DFT results

B4OsTm in Pbam, no. 55 by DFT-r2SCAN → shear modulus 196 GPa, Young's modulus 467 GPa, Poisson ratio 0.19, density 11.2 g/cm³, hydrostatic bulk modulus 252 GPa, universal anisotropy index 0.06